## GaAs (F-43m), ordered alloy formed by replacing 1 out of every 8 Ga atoms with Si, F-43m Ga7SiAs8 cell, zero net charge, [111] tensile loading, transverse and shear stresses relaxed
DFT (r2SCAN) results
remark: not checked against measurements; earlier instabilities weren't tested
ideal tensile strength (first peak of the true stress): 11.8 GPa
engineering tensile strain at the peak stress: 17.5 %
change in the ideal tensile strength from the pure host's: -10.1 %

## gaseous Mo(EtCp)2⁻, doublet, anion of: bis(ethylcyclopentadienyl)molybdenum
ωB97X-D3(BJ) results
shortest Mo-C distance (center to ligand): 2.242 Å
longest Mo-C distance (center to ligand): 2.253 Å
EtCp-Mo-EtCp angle: 179 degrees

## wurtzite GaN, Cd replacing Ga, lowest-energy configuration for each charge state
DD-r²SCAN results
remark: not checked against measurements
lowest principal value of the elastic dipole (positive if it expands the crystal) (charge -1, Fermi level at the valence band top): 10.4 eV
middle principal value of the elastic dipole (positive if it expands the crystal) (charge -1, Fermi level at the valence band top): 10.4 eV
highest principal value of the elastic dipole (positive if it expands the crystal) (charge -1, Fermi level at the valence band top): 12.9 eV

## amorphous InGaZnO4 with 6.9 OH per nm², surface In atom (bonded to 4 O, and to 2 F of the adsorbate; 1.2 Å below the adsorbate-free surface's top heavy atom) beside reacted ClF3 (split into ClF2O (with O from the slab, on In) and F (on In)), coverage 0.86 per nm²
PBEsol ΔSCF on r²SCAN+rVV10 geometries results
remark: its lab check passed, but had no case like this; one small patch, and a learned potential made the glass; the surface is metastable, as it has a lower form; its calibration, in a metal, may not carry over; other products may be lower
core-level In 3d5/2 binding energy (from the vacuum level of the adsorbate-free surface, calibrated to one measured line): 449.15 eV

## a free-standing (110) film of 8 cation layers cut from polar orthorhombic (Pca21) ZrO2, polar axis c, with 1 × (O added as a peroxide) on each face per 37 Å² cell
r²SCAN+rVV10 results
remark: not checked against measurements
polar displacement in the film's middle as a share of the bulk's (along the bulk's direction): 89 %
polar displacement of the cations relative to the anions in the film's middle (in-plane magnitude): 0.257 Å
polar displacement of the cations relative to the anions in the film's middle (out-of-plane magnitude): 0.000 Å

## substrate-free brookite-type TiO2 film ((100) orientation, 6 cation layers), Miller indices referred to a 9.2 × 5.4 × 5.1 Å cell, 1 NH3 adsorbed per 28 Å² surface cell on each side
r²SCAN+rVV10 results
remark: not checked against measurements
effective coordination number in cation layer 1 (counted from the surface, mean of both faces): 4.9
effective coordination number in cation layer 2 (counted from the surface, mean of both faces): 5.9
effective coordination number in cation layer 3 (counted from the surface, mean of both faces): 5.8

## a-Si4O5N2, reaction Si-N + H2O → Si-OH + H-N of one molecule with one Si-N bond, mean from a sample of 3 typical bonds
PBE0-D3(BJ) on r²SCAN+rVV10 geometries results
remark: barely checked against measurements; a learned potential made the glass; probably about 0.2 eV too low, to judge by coupled cluster on molecules; at some sites the attacked bond doesn't fully break; at some sites a higher saddle may lie on the way
transition-state energy (relative to the free gas and the empty glass): 1.43 eV

## dissociation of adsorbed CH3C(CH)N into CH3CCH* and N* on Si-terminated Mo3Si(110)
rev-vdW-DF2 results
remark: this method missed its lab check
activation barrier from the adsorbed reactant: 1.38 eV

## pair of W(110) electrodes separated by amorphous HfO2, W atom (bonded to 10 W at 2.64 to 3.25 Å and 1 Hf at 2.70 Å; in the electrode's outer plane) in a stack
r²SCAN ΔSCF results
remark: atoms' shifts narrowly missed their lab check; one small model of the interface; the stack has a lower, rebuilt form
core-level W 4f7/2 binding energy (from the Fermi level, calibrated to one measured line): 30.50 eV
core-level W 4f binding-energy shift (relative to the mean line inside the electrode): -0.58 eV

## gas-phase electron-impact dissociative ionization e + TaCl4(OCH2CF3) → TaCl4⁺ + OCH2CF3 + 2e
ωB97M-V//ωB97X-D3(BJ) results
remark: not checked against measurements
thermochemical threshold energy at 0 K: 11.18 eV

## non-crystalline SiO2 with an areal fluorine density of 4.1 atoms nm⁻², reaction RuO4 → RuO4* (with its Ru=O added across a bond of the surface's Si, which opens), surface cell area 1.45 nm²
r²SCAN+rVV10 results
remark: not checked against measurements; one patch of a glass that a learned potential made; the product is barely a minimum; the slab has a lower form
reaction energy (from the separated reactants to the adsorbed products): 0.51 eV

## amorphous multicomponent oxide with In, Ga and Zn cations in a mole ratio of 1:1:2, O atom (bonded to 1 Ga and 2 Zn; 3.91 Å from the defect) at an O vacancy (charge 0; the missing O was bonded to 1 In, 1 Ga and 2 Zn; nearest metals In at 1.5 Å, Zn at 2.2 Å, Zn at 2.3 Å, Ga at 2.7 Å and Zn at 3.5 Å)
LAK on r²SCAN geometries results
remark: such values missed their lab check; a learned potential made the glass
quadrupole coupling C_Q of ¹⁷O: 4.49 MHz

## initially bare Si(100), with buckled dimers (p(2×2)), then modified (added HBr: 5.1 per nm²), recoil ejection of Br from the surface, kick along the outward normal to the Br atom, which has 1 Br-Si bond to the surface and is outermost, 1.18 nm² cell at 0 K
r²SCAN+rVV10 on r²SCAN geometries results
remark: the same calculation in r2SCAN missed its lab check on differences between elements' cohesive energies
frozen-atom removal energy (to take neutral Br far away with every atom frozen): 3.83 eV

## clean AlN(10-10), Al atom (bonded to 3 C, and to N of the surface) of intact adsorbed AlMe3, adsorbed at an areal density of 1.08/nm²
r²SCAN on r²SCAN+rVV10 geometries results
remark: at best metastable, as a reacted form is lower
Bader charge of Al (ground state): 2.31 e
Bader charge of Al (with the core hole, counting its charge): 2.38 e
adsorbate's gain of Bader electrons with the core hole (which overstates the charge transfer): 0.26

## SrHfO3 (perovskite, 8 f.u.) with Ga-for-Hf substitution (×1) and interstitial H (×1), most stable configuration found, fully relaxed, P1 symmetry, pseudocubic a ≤ b ≤ c
DFT (PBEsol) results
remark: the same calculation in PBEsol on the r2SCAN+rVV10 structure missed its lab check
optical permittivity along a: 4.41
optical permittivity along b: 4.40
optical permittivity along c: 4.35

## aqueous cleavage of the Si-C bond of Si(OH)3-CH2NH2 (a cluster model of a low-k film, as made or after a plasma) by water, microsolvated by 3 additional waters, in pure water, associative channel
r²SCAN-D4/SMD//B3LYP-D4 results
remark: this method missed its lab check
Gibbs energy of the reactant complex relative to the separated reactants (25 °C): -10.8 kJ/mol
Gibbs energy of the first transition state relative to the separated reactants (Si-O forms, 25 °C): 40.2 kJ/mol
Gibbs energy of the intermediate relative to the separated reactants (adduct, 25 °C): 15.2 kJ/mol
Gibbs energy of the second transition state relative to the separated reactants (Si-C breaks and H transfer, 25 °C): 93.8 kJ/mol
Gibbs energy of the product complex relative to the separated reactants (25 °C): -121.2 kJ/mol

## Ir(111), with a quarter layer of O in fcc hollows (2×2), surface Ir atom (bonded to 9 Ir, and to N of the adsorbate; 1.1 Å below the adsorbate-free surface's top heavy atom) beside reacted N2O (split into N2 (on Ir) and O (on Ir)), coverage 0.98 per nm²
RPBE ΔSCF on r²SCAN+rVV10 geometries results
remark: other products may be lower
core-level Ir 4f7/2 binding energy (from the Fermi level, calibrated to one measured line): 60.72 eV
core-level Ir 4f7/2 binding-energy shift (relative to the substrate's own line): -0.09 eV

## tetragonal P42/nmc Hf0.5Zr0.5O2, film constrained in plane to the (101) net of the polar phase, biaxially strained by -1%, own lowest-energy orientation, alloy modeled by one Hf16Zr16O64 SQS
DFT-LDA results
remark: not checked against measurements
shortest edge of the pseudocubic cell: 4.947 Å
middle edge of the pseudocubic cell: 5.033 Å
longest edge of the pseudocubic cell: 5.117 Å

## (100)-oriented Si0.5Ge0.5 with a 2×1 surface whose dimer atoms each carry one H, etch step (*Si)SiF3 + HF(g) → *SiH + SiF4(g) (HF breaking the last Si-Si back bond; once the site has reacted with 2 HF), at the Si initially coordinated to three F (1.58, 1.59, 1.59 Å) and one Si (2.33 Å), cleavage of its 2.33 Å bond, 1.22 nm² surface cell
HSE06-D3(BJ)//r²SCAN+rVV10 results
remark: its k-points omit Γ, so the gap may be too wide; may include the relief of strain in an etched pit; one random arrangement of the alloy
calculated gap of the thin slab with its surface states (after the step, with any gaseous product gone): 2.23 eV
highest occupied level of the slab (after the step, with any gaseous product gone, relative to vacuum): -5.29 eV
lowest unoccupied level of the slab (after the step, with any gaseous product gone, relative to vacuum): -3.06 eV

## single Ru adatom on W(110) with 0.25 ML Ag substituted into the top layer
r²SCAN+rVV10 results
remark: the added element's arrangement is assumed
distance to the nearest W atom (at its lowest site): 2.42 Å
height above the clean surface's outermost atom (at its lowest site): 1.31 Å
Bader charge (at its lowest site): -0.61 e
magnitude of its Hirshfeld spin moment (at its lowest site): 0.00 μB

## wurtzite BeO (P63mc), F replacing O adjacent to H at an interstitial site, lowest-energy configuration for each charge state
DD-r²SCAN results
remark: not checked against measurements
lowest principal value of the elastic dipole (positive if it expands the crystal) (charge 0): 7.3 eV
middle principal value of the elastic dipole (positive if it expands the crystal) (charge 0): 9.8 eV
highest principal value of the elastic dipole (positive if it expands the crystal) (charge 0): 17.7 eV

## AlH(N(CH3)2)2 adsorbed at the NiAl(110) facet with mixed aluminum and nickel termination
rev-vdW-DF2 results
remark: this method missed its lab check on binding energies
harmonic free energy of adsorption at 10 Pa (200 °C): -1.12 eV
harmonic free energy of adsorption at 10 Pa (300 °C): -0.81 eV
harmonic free energy of adsorption at 10 Pa (400 °C): -0.50 eV

## amorphous Si3N4 with 4.3×10¹⁴ cm⁻² NH2 and 4.3×10¹⁴ cm⁻² NH, reaction [C6H4N3]* + HfCl4 → Cl* + [C6H4N3]HfCl3 at a full inhibitor layer of benzotriazole (bound by benzotriazole + NH2* → C6H4N3* + NH3; 3.4 per nm²), less one molecule per cell,, 1.16 nm² supercell, gas pressure 10 Pa
transition-state theory on r²SCAN+rVV10 results
remark: not checked against measurements; an unconfirmed saddle; its edge-sharing tetrahedra may be unusually reactive; one patch of a glass that a learned potential made; the slab has a lower form; with estimated vibrations
log10 of the net rate per site in s⁻¹, ignoring competing reactions (150 °C): 1.9
log10 of the net rate per site in s⁻¹, ignoring competing reactions (250 °C): 2.9
log10 of the net rate per site in s⁻¹, ignoring competing reactions (350 °C): 2.4

## Mg adatom on substrate-free graphene with a 5/7-ring tilt grain boundary of misorientation 21.8°
HSE06+rVV10 on r²SCAN+rVV10 geometries results
remark: not checked against measurements; assumes that the spin changes freely
barrier to pass through the sheet from where it lands: 6.59 eV